Computed values

Formula & Space group & Theory & Result \\
\hline
Bi2Se2S & R-3m & HSE & calculated band gap 0.7 eV \\
(105)-oriented tetragonal intermetallic Ta$_2$Cu surface & I4/mmm & r²SCAN & work function 4.1 eV \\